[transition-state theory on optB88-vdW//r²SCAN+rVV10 (no better than guessing on published processes)] bare Mo(110) vs. a-SiO2 (4.1 OH/nm²), initial uptake of MoCl5 after the inhibitor trimethoxy(phenyl)silane (100 Pa; a full layer wherever it stays), precursor supplied at 10 Pa (remark: r2SCAN+rVV10 missed its lab check on sticking probabilities; first steps on ideal surfaces, not a film's selectivity; one patch of a glass that a learned potential made; the slab has a lower form; this approach missed its lab check on selectivity; uptake on Mo(110) may be too high; uptake on SiO2 may be too low): log10 of the uptake rate ratio of Mo(110) to SiO2 at 250 °C = 5.6
[r²SCAN + Landauer transport] bcc Ta(110) / bcc W(110) junction, from bottom to top, strain no more than 2.1%, close-packed rows aligned (remark: this method missed its lab check; an idealized interface): area-normalized resistance = 1.12 fΩ m², mean reflection coefficient for electrons arriving from the bottom Ta layer = 71.6 %, 1 − T̄ for electrons incident from the upper W (T̄ = mean transmission probability) = 38.2 %, specific Landauer conductance (per unit area) = 0.4907 ×10¹⁵ S/m²
[CCSD(T)//ωB97X-D3(BJ)] gaseous Hf(OH)3, name: trihydroxohafnium (remark: not checked against measurements): first vertical ionization energy = 6.62 eV, adiabatic ionisation energy = 6.45 eV, electron affinity (vertical) = 0.42 eV, adiabatic electron affinity = 0.54 eV, anion VDE = 1.21 eV
[DFT-r2SCAN] amorphous indium gallium zinc oxide with an atomic ratio of In:Ga:Zn = 5:1:3, H atom (neighbours In at 1.84 Å (which has 4 O), In at 1.89 Å (5 O); nearest O at 2.56 and 2.75 Å) at an O vacancy holding one H (charge -1; as H on metal; the missing O was bonded to 2 In, 1 Ga and 1 Zn; nearest metals In at 1.8 Å, In at 1.9 Å, In at 2.7 Å, In at 3.3 Å and Ga at 3.6 Å) (remark: such values missed their lab check, which had only other elements; a learned potential made the glass; it may ionize in a larger cell; metals trap two of the electrons, and in HSE06 such forms are almost never as stable as charge +1): ²H quadrupolar coupling constant (C_Q) = 0.077 MHz, asymmetry parameter of the nuclear quadrupole interaction = 0.09